Sc4Nb4Sn3Ge (No. 107) was studied in AM05, where its density of states within about 0.4 eV of the Fermi level equals 0.803 states/eV per atom.
Within PBEsol, Rb2SeCl4IBr (No. 107) is found to have a mean electron effective mass of 0.40 m_e.
PtNi2 (Cmcm) was studied in PBEsol (remark: without LO-TO splitting), where its highest zone-center phonon frequency equals 257 cm-1.
Hg3Zn5S5Se3 (No. 156) (-2.4% biaxial strain in the (0001) plane) was studied in PBEsol, where its energy relative to the unstrained cell equals 8.833 meV/atom and its mean in-plane stress, positive in tension equals -2.680 GPa.
Within PET-OMat-S (machine-learned potential), HfCo2Ag (No. 123) is found to have a lowest optical phonon at the zone centre (negative if imaginary) of 112.0 cm⁻¹.
Within LDA, CoIn4 (No. 139) is found to have a calculated band gap of 0.00 eV.
Within r2SCAN, CrAuSe4 (P2/m) is found to have a largest spin moment on one atom of 2.991 μB.
Within PBEsol, WTi2VC4 (No. 160) is found to have a volume of 9.7 Å³/atom.
Within rev-vdW-DF2, Hf2SnSb3 (P-4m2) is found to have a density of states within about 0.2 eV of the Fermi level of 0.368 states/eV per atom.
NbPdPt (No. 107) was studied in HSE06, where its bulk modulus equals 235 GPa.
Within r2SCAN+D3(BJ), Rb2HfIBr5 (No. 107) is found to have a hole mass (harmonic mean over directions) of 0.880 m_e.
BiPO4 (No. 63) (at 2 GPa) was studied in MVS, where its calculated band gap equals 4.60 eV. In the lab, BiPO4 (phase not stated) at ambient pressure shows a band gap of 4.2 eV (approximate value).
Within PBEsol+DMFT, W3MoSi2C6 (No. 156) is found to have a largest lasting moment of a d shell in the paramagnet of 0.177 μB, a largest instantaneous moment of a d shell of 1.736 μB and a mass enhancement of the quasiparticles of 1.042.
Within HSE06, RhAl3 (No. 15) (remark: without LO-TO splitting) is found to have a highest zone-center phonon frequency of 421 cm-1.
LiTi2C (Cm) was studied in PBEsol, where its density of states within about 0.4 eV of the Fermi level equals 0.804 states/eV per atom.
Al6BAs7 (No. 160) was studied in LDA, where its calculated smallest direct gap equals 0.429 eV.